Simulation summary

| compound | space group | case | method | remark | result |
|---|---|---|---|---|---|
| AgInAt4 | I-4, no. 82 | +1.6% biaxial strain in the (001) plane | DFT-PBEsol | doubtful | mean electronic relative permittivity 6.254; long-wavelength refractive index (mean over directions) 2.501 |
| HgInCl | F-43m, no. 216 | - | DFT-r2SCAN | - | mean electron mass 0.58 m_e |
| Ag2CrInO4 | C2/m | - | rev-vdW-DF2+U | not the ground state | net moment 0.00 μB/atom |
| Mg4CdZnS6 | P2/m, no. 10 | - | PET-MAD-S 1.6 (machine-learned potential) | - | bulk modulus 83 GPa |
| Sr2OIBr | Ima2, no. 46 | - | DFT-PBEsol | - | static permittivity 11.0 |
| MgYIr2Ga2 | P-3m1, no. 164 | - | DFT-HSE06 | - | elastic constant C33 153.9 GPa; elastic constant C44 68.30 GPa; Poisson's ratio (Hill average) 0.269; longitudinal speed of sound in a polycrystal 4.549 km/s; transverse speed of sound in a polycrystal 2.558 km/s; elastic Debye temperature 326.2 K |
| KGaH2 | Cmcm, no. 63 | - | DFT-PBEsol | doubtful | static permittivity 9.9 |
| Mg2Pd2Al | Immm | +1.5% uniaxial strain along [001] | DFT-HSE06 | - | volume 17.6 Å³/atom |
| Ag5Al | P4/mmm, no. 123 | +0.75% uniaxial strain along [100] | v2-sregTM | - | density of states within about 0.2 eV of the Fermi level 0.287 states/eV per atom |
| Ba2GaNbO6 | Fm-3m, no. 225 | - | DFT-PBEsol | doubtful | mean electron mass 1.58 m_e |
| ordered Ba0.5Sr0.5BrI | Imma, no. 74 | - | DFT-PBEsol | - | mean electronic relative permittivity 4.244; long-wavelength refractive index (mean over directions) 2.060 |
| HfPd2Ni | I4/mmm, no. 139 | - | PET-OMat-S (machine-learned potential) | - | energy of formation -0.67 eV/atom |